Calculated properties

r2SCAN+rVV10//rev-vdW-DF2 run on reaction Ru(cyclo[C(C(CH3)2)CHCHC(CH3)CHCH])(chd)* → Ru(chd)* + cyclo[C(C(CH3)2)CHCHC(CH3)CHCH]* on Ru(0001), chd: 1,3-cyclohexadiene (remark: the same calculation in rev-vdW-DF2 missed its lab check; a bond is so stretched that an adsorbate may be little more than its pieces; the path may not begin at the reactant's pose; no saddle was found on the path) finished: energy of the proposed path's top above the adsorbed reactant = 0.00 eV
r2SCAN with HSE06 band edges run on monoclinic HfO₂, niobium substituting for hafnium (NbHf) (remark: such peaks were too low in GaN; this method missed its lab check on levels) finished: emission peak if radiative (hole capture at charge 0) = 3.01 eV
scalar-relativistic MP2 run on free pair of neutral zinc and mercury atoms, zero of energy at infinitely separated atoms, lowest electronic state obtained (remark: not checked against measurements) finished: interaction energy (1.4 Å apart) = 34.41 eV, interaction energy (1.5 Å apart) = 22.38 eV, interaction energy (1.6 Å apart) = 14.59 eV, interaction energy (1.8 Å apart) = 6.227 eV, interaction energy (2 Å apart) = 2.648 eV, interaction energy (2.2 Å apart) = 1.106 eV
DFT-r2SCAN run on amorphous In-Ga-Zn oxide (In:Ga:Zn = 4:2:3), In atom (bonded to 5 O; 3.55 Å from the defect) at an O vacancy (charge 0; the missing O was bonded to 1 In, 1 Ga and 1 Zn; nearest metals Ga at 1.5 Å, In at 1.7 Å, Zn at 2.3 Å, In at 3.2 Å and Zn at 3.4 Å) (remark: such values missed their lab check, which had only other elements; a learned potential made the glass) finished: quadrupole coupling C_Q of ¹¹⁵In = 190 MHz, field-gradient asymmetry η = 0.80
LAK on r2SCAN geometries run on a-In–Ga–Zn–O with cation ratio In:Ga:Zn = 5:1:3, O atom (bonded to 4 In; 3.60 Å from the defect) at an O vacancy (charge +2; the missing O was bonded to 3 In; nearest metals In at 2.3 Å, In at 2.6 Å, In at 2.6 Å, Zn at 2.9 Å and In at 2.9 Å) (remark: such values missed their lab check; a learned potential made the glass) finished: quadrupole coupling C_Q of ¹⁷O = 3.40 MHz
DFT-PBEsol run on Hf₂Zn in I4/mmm finished: lattice constant a = 3.196 Å, lattice constant c = 11.193 Å [experiment: a = 3.25, c = 11.21 Å (MoSi2 type)]
DD-PBE0 run on oxygen vacancy in 1:4:1 amorphous In-Ga-Zn oxide (In:Ga:Zn cation ratio) (remark: a learned potential made the glass; not checked against measurements) finished: standard deviation over samples of the transition level (+2/0, between each charge's most stable site) = 0.19 eV
r2SCAN+rVV10 run on HfBr4 adsorbed on TiN(111), with a full layer of O in the places of the next N, and H on one O in three, coverage 1.08 per nm², intact (remark: an idealized termination) finished: shortest bond from adsorbate Hf to surface O = 2.02 Å, shortest hydrogen bond (O-H···Br, from the surface's H to the acceptor) = 2.14 Å, largest change in Br-Hf bond length on adsorption = 0.140 Å
r2SCAN+rVV10 run on otherwise H-covered 4H-SiC(000-1) with bilayer steps, reaction H2O(g) → OH* + H* (dissociative adsorption) at two neighbouring atoms of a step's edge (bare Si and bare Si), 2.62 nm² cell (remark: not checked against measurements; a structure isn't fully relaxed; its electronic state is in doubt) finished: reaction energy (from the separated reactants to the product) = -4.06 eV
RPBE on rescaled r2SCAN geometries run on Mo₃Al in Pm3̄n, suspended 0.48 nm diameter [100]-oriented nanowire, modeled as a periodic Al₂Mo₄ cell of 6 atoms finished: density of states at the Fermi level = 0.679 states/(eV atom)
HSE06 on r2SCAN geometries run on a-In–Ga–Zn–O with cation ratio In:Ga:Zn = 3:1:1, O vacancy (charge +1; the missing O was bonded to 2 In and 1 Zn; nearest metals In at 1.5 Å, In at 2.5 Å, Zn at 2.7 Å, Ga at 3.2 Å and In at 3.5 Å) (remark: not checked against measurements; a learned potential made the glass; this form is never the stable one in HSE06) finished: standard deviation of the whole ESR pattern from In, Ga and H hyperfine splittings = 682.1 mT, standard deviation of the whole ESR pattern from In, Ga and H hyperfine splittings (without the nucleus that adds most) = 13.6 mT, participation ratio of the spin (as a share of a cell of about 170 atoms) = 0.022
rev-vdW-DF2 run on otherwise H-covered Si(110), band of the Ge-Si stretch of SiH3 bonded to Ge (mixed with the motion of the slab's own bonds; one mode per cell) at the reacting site before the step SiH3* → SiH* + H2(g) (at two bonded surface atoms (Ge-SiH3 and Ge-H)), 1.3 nm² cell (remark: not checked against measurements) finished: infrared intensity (per cell, field normal to the surface) = 0.0 km/mol
LAK on r2SCAN geometries run on a-In–Ga–Zn–O with cation ratio In:Ga:Zn = 2:1:1, Zn atom (bonded to 4 O; 3.63 Å from the defect) at interstitial H (charge +1; as a hydroxyl; nearest metals Ga at 2.3 Å, In at 2.4 Å, Ga at 2.5 Å, Ga at 2.8 Å and In at 3.0 Å) (remark: such values missed their lab check; a learned potential made the glass) finished: quadrupole coupling C_Q of ⁶⁷Zn = -35.3 MHz
optB88-vdW//rev-vdW-DF2 run on dissociation step *AlH(CH₃)I → *AlHI + *CH₃ on the (111) facet of Al₃Sc terminated by both Al and Sc (remark: the same calculation in rev-vdW-DF2 missed its lab check) finished: activation barrier from the adsorbed reactant = 0.82 eV, energy of the transition state relative to the gas-phase reactant = -1.09 eV
rev-vdW-DF2 run on solid Si6Cl12 (SMILES Cl[Si]1(Cl)[Si](Cl)(Cl)[Si](Cl)(Cl)[Si](Cl)(Cl)[Si](Cl)(Cl)[Si]1(Cl)Cl), C2/c molecular crystal with 2 formula units in the primitive unit cell (remark: this method missed its lab check on differences between like compounds; melting and decomposition are ignored; this functional's sublimation energies depend on the pseudopotentials) finished: log10 of the vapor pressure in Pa (25 °C) = -2.9, log10 of the vapor pressure in Pa (75 °C) = -0.2, log10 of the vapor pressure in Pa (125 °C) = 1.8, log10 of the vapor pressure in Pa (175 °C) = 3.3, sublimation temperature at a vapor pressure of 1 Torr = 409 K
rev-vdW-DF2 run on reaction MoH2Cp2* → MoHCp2* + H* on Mo(110) precovered with 4.6 NH per nm², 1.75 nm² of surface per periodic cell finished: Mo-H distance in the transition state (breaking bond) = 2.46 Å, magnitude of the transition state's imaginary frequency (rigid slab) = 343 cm-1, net Bader charge on the adsorbate in the transition state = -1.67 e, zero-point correction to the forward barrier = -0.06 eV
PBE0-D3(BJ)//ωB97X-D3(BJ) run on the gas-phase reaction MoOCl4 + B(OH)(OSiH3)2 → MoO(OB(OSiH3)2)Cl3 + HCl, second reactant: a molecular model of boron's hydroxyl; surface modeled: silica (remark: not checked against measurements) finished: activation enthalpy at 298 K (from separated reactants, singlet path) = 22.7 kJ/mol
B2GP-PLYP-D3(BJ)//ωB97X-D3(BJ) run on gas-phase dissociative ionization e⁻ + Ni(allyl)2 → Ni(allyl) + allyl⁺ + 2 e⁻ (remark: not checked against measurements) finished: thermochemical threshold energy at 0 K = 11.89 eV
r2SCAN+rVV10 run on non-polar orthorhombic (Pbcn) HfO2 with Al on 12.5% of the cation sites and compensating vacancies on 3.12% of the O sites, with the dopants clustered on neighbouring sites, variable-cell relaxation to zero stress, Hf₂₈Al₄O₆₂ supercell (remark: not checked against measurements) finished: energy relative to the polar Pca21 phase = 36.7 meV per formula unit
B2GP-PLYP-D3(BJ)//ωB97X-D3(BJ) run on electron-impact dissociative attachment of SbH₂(NCO) gas forming SbH(NCO) and H⁻ (remark: not checked against measurements) finished: thermochemical threshold energy at 0 K = 2.11 eV
r2SCAN ΔSCF on r2SCAN+rVV10 geometries run on α-quartz SiO2(0001) with 9.7 geminal silanols per nm², O atom (bonded to C and Al; accepting an H bond from O) of intact adsorbed AlMe2(OiPr), coverage 0.70 per nm² (remark: its lab check passed, but had no case like this) finished: core-level O 1s binding energy (from the vacuum level of the adsorbate-free surface, calibrated to one measured line) = 536.56 eV, core-level O 1s binding-energy shift (relative to the substrate's own line) = -1.45 eV, initial-state part of the O 1s shift (relative to the substrate's own line) = -1.25 eV, final-state (screening) part of the O 1s shift (relative to the substrate's own line) = -0.20 eV
DD-PBE0 run on interstitial O in amorphous In-Ga oxide (In:Ga = 1:5), at a site where it rests at charge 0 as a peroxide ion, with O bonded to Ga at 1.93 Å, Ga at 2.01 Å, and O bonded to Ga at 1.94 Å, Ga at 2.18 Å, Fermi level at the conduction band minimum, against ½O2 (remark: a learned potential made the glass; not checked against measurements, and a related check on crystals missed; one site in one model) finished: formation energy (charge 0) = 1.00 eV, formation energy (charge -2) = -2.82 eV
scalar-relativistic PBE0 run on an isolated pair of neutral Co and Ru atoms, lowest electronic state found, spin-unrestricted (remark: unlike r2SCAN's) finished: net number of unpaired spins (0.6 Å apart) = 1, net number of unpaired spins (0.9 Å apart) = 1, net number of unpaired spins (1.5 Å apart) = 1
rev-vdW-DF2 on r2SCAN+rVV10 geometries run on a-SiBCN containing 8 at.% H (Si₂₈B₂₄N₅₄C₈H₁₀ cell), reaction Si-N + H2 → Si-H + H-N of one molecule with one Si-N bond, single site selected for low E_TS, d(Si–N) = 1.86 Å, attacked Si bonded to 3 N + 1 C, leaving N to 3 Si, ∠Si–N–Si = 107° and 119° from this bond (remark: barely checked against measurements; the glass is a bond-switching model; this glass's gap and easiest reactions may be those of defects; probably about 0.2 eV too low, to judge by coupled cluster on molecules) finished: transition-state energy (relative to the free gas and the empty glass) = 1.00 eV, activation barrier (from the molecule's lowest state beside the bond) = 0.97 eV